| Compound | Symmetry | System | Method | Result | observed |
|---|---|---|---|---|---|
| hafnium diselenide | P63/mmc, hexagonal | - | rVV10 | lattice constant a 3.707 Å; lattice constant c 13.02 Å; density 7.211 g/cm³; mean distance to the nearest neighbour 2.728 Å | HfSe2 (P-3m1): density = 7.46 g/cm³ |
| Ga2Al2N2AsP | P2 | +1.5% biaxial strain in the (001) plane | DFT (r2SCAN) | lattice constant a 5.058 Å; lattice constant b 5.060 Å; lattice constant c 4.950 Å; density 4.290 g/cm³; mean distance to the nearest neighbour 2.093 Å; shortest distance from P to its first shell of neighbours 2.309 Å | - |
| Mn2CoNi | Pmmm, orthorhombic | biaxially strained by -1.5% in the (001) plane | DFT-PBEsol | lattice constant a 2.416 Å; lattice constant b 3.459 Å; lattice constant c 4.955 Å; density 9.124 g/cm³; mean distance to the nearest neighbour 2.416 Å; shortest distance from Ni to its first shell of neighbours 2.416 Å | - |
| MoReS2Te2 | P-6m2, hexagonal | - | PBE+D3(BJ) | lattice constant a 3.248 Å; lattice constant c 12.98 Å; density 8.424 g/cm³; mean distance to the nearest neighbour 2.566 Å | - |
| Pt2GeSi | Pmc21, orthorhombic | - | DFT-PBEsol | lattice constant a 3.658 Å; lattice constant b 6.012 Å; lattice constant c 5.659 Å; density 13.10 g/cm³; mean distance to the nearest neighbour 2.435 Å; shortest distance from Ge to its first shell of neighbours 2.494 Å | - |
| HfTiO4 | C2/m | +3% uniaxial strain along [010] | DFT-PBEsol | lattice constant a 10.67 Å; lattice constant b 4.036 Å; lattice constant c 7.670 Å; density 6.246 g/cm³; mean distance to the nearest neighbour 1.940 Å; shortest distance from Ti to its first shell of neighbours 1.864 Å | unstrained HfTiO4 (Pbcn): density = 7.21 g/cm³ |
| Dy3Ni2Cd9 | Immm, orthorhombic | - | DFT-PBE | lattice constant a 4.828 Å; lattice constant b 10.38 Å; lattice constant c 12.22 Å | - |
| CsLuCuO3 | Imm2 | - | DFT (LDA) | lattice constant a 3.496 Å; lattice constant b 4.118 Å; lattice constant c 11.98 Å; density 8.073 g/cm³; mean distance to the nearest neighbour 2.077 Å | - |
| In5GaN6 | P3m1, trigonal | biaxially strained by +3% in the (0001) plane | DFT-PBEsol | lattice constant a 3.583 Å; lattice constant c 16.58 Å; density 6.556 g/cm³; mean distance to the nearest neighbour 2.128 Å; shortest distance from N to its first shell of neighbours 1.936 Å; longest distance from N to its first shell of neighbours 2.188 Å | - |
| Sr8RuMn3O16 | I4/mmm | - | PBE+U | lattice constant a 5.547 Å; lattice constant c 25.08 Å | - |
| La2TiGaO6 | P4/mmm, tetragonal | at 10 GPa | DFT-PBEsol | lattice constant a 3.829 Å; lattice constant c 7.669 Å; density 7.258 g/cm³; mean distance to the nearest neighbour 2.064 Å; shortest distance from Ti to its first shell of neighbours 1.914 Å; longest distance from Ti to its first shell of neighbours 1.937 Å | - |
| RhNbO4 | I41md, tetragonal | - | DFT (r2SCAN) | lattice constant a 6.703 Å; lattice constant c 5.997 Å; density 6.405 g/cm³; mean distance to the nearest neighbour 1.963 Å | - |
| Li2TaNbO6 | R-3 | -4.5% biaxial strain in the (0001) plane | DFT-PBEsol | lattice constant a 4.934 Å; lattice constant c 14.19 Å; density 6.391 g/cm³; mean distance to the nearest neighbour 1.912 Å; shortest distance from Li to its first shell of neighbours 1.898 Å; longest distance from Li to its first shell of neighbours 1.898 Å | - |
| Ge2As2Te5 | P-3m1, trigonal | biaxially strained by -2.4% in the (0001) plane | rev-vdW-DF2 | lattice constant a 4.053 Å; lattice constant c 17.11 Å; density 6.366 g/cm³; mean distance to the nearest neighbour 2.888 Å; shortest distance from Te to its first shell of neighbours 2.830 Å; longest distance from Te to its first shell of neighbours 3.008 Å | unstrained Ge2As2Te5 (trigonal, P-3m1): a = 4.084, c = 17.01 Å, density = 6.3 g/cm³ (X-ray density) |
| MoSSe | P-6m2 | - | PBE+D3(BJ) | lattice constant a 3.209 Å; lattice constant c 12.38 Å; density 6.223 g/cm³; mean distance to the nearest neighbour 2.463 Å; shortest distance from S to its first shell of neighbours 2.414 Å; longest distance from S to its first shell of neighbours 2.414 Å | - |
| Cu2PI | P-6m2 | - | PBE+D3(BJ) | lattice constant a 4.063 Å; lattice constant c 18.59 Å; density 5.342 g/cm³; mean distance to the nearest neighbour 2.392 Å; shortest distance from Cu to its first shell of neighbours 2.281 Å; longest distance from Cu to its first shell of neighbours 2.702 Å | - |
| K3Ca2SbO6 | Fddd, orthorhombic | -2.4% uniaxial deformation along [010] | DFT-PBEsol | lattice constant a 7.258 Å; lattice constant b 9.587 Å; lattice constant c 20.16 Å; density 3.932 g/cm³; mean distance to the nearest neighbour 2.231 Å; shortest distance from Ca to its first shell of neighbours 2.322 Å | - |
| berlinite (aluminium phosphate) | - | biaxially strained by -1.6% in the (0001) plane | DFT-PBEsol | lattice constant a 4.907 Å; lattice constant c 11.07 Å; density 2.631 g/cm³; mean distance to the nearest neighbour 1.569 Å; shortest distance from Al to its first shell of neighbours 1.742 Å; longest distance from Al to its first shell of neighbours 1.750 Å | unstrained AlPO4 (berlinite (trigonal), P3121): a = 4.943 Å; unstrained AlPO4 (berlinite, P3121): density = 2.62 g/cm³ (calculated from X-ray cell) |
| Ge3C5 | Cm, monoclinic | at 1.5 GPa | rev-vdW-DF2 | lattice constant a 11.93 Å; lattice constant b 3.109 Å; lattice constant c 5.361 Å; density 4.660 g/cm³; mean distance to the nearest neighbour 1.617 Å; shortest distance from C to its first shell of neighbours 1.353 Å | - |
| MgPb2S2Se | Imm2, orthorhombic | - | DFT-PBE | lattice constant a 4.046 Å; lattice constant b 5.964 Å; lattice constant c 12.51 Å; density 6.400 g/cm³; mean distance to the nearest neighbour 2.779 Å; shortest distance from Pb to its first shell of neighbours 2.878 Å | - |
| Cd5ZnS5Se | P2, monoclinic | - | DFT-PBEsol | lattice constant a 5.792 Å; lattice constant b 5.794 Å; lattice constant c 9.157 Å; density 4.936 g/cm³; mean distance to the nearest neighbour 2.455 Å; β of the conventional cell 108.4 ° | - |
| Ba2HfO4 | I4/mmm, tetragonal | - | DFT-PBE | lattice constant a 4.193 Å; lattice constant c 13.62 Å; density 7.170 g/cm³; mean distance to the nearest neighbour 2.271 Å | - |
| Ni6In2BiSb | Pmm2, orthorhombic | biaxially strained by +0.5% in the (100) plane | DFT (r2SCAN) | lattice constant a 4.177 Å; lattice constant b 5.189 Å; lattice constant c 7.338 Å; density 9.529 g/cm³; mean distance to the nearest neighbour 2.509 Å; shortest distance from Sb to its first shell of neighbours 2.382 Å | - |
| La5YO9 | P3m1, trigonal | biaxially strained by -2.4% in the (0001) plane | DFT-PBE | lattice constant a 3.805 Å; lattice constant c 18.92 Å; density 6.493 g/cm³; mean distance to the nearest neighbour 2.375 Å; shortest distance from La to its first shell of neighbours 2.300 Å; longest distance from La to its first shell of neighbours 2.679 Å | - |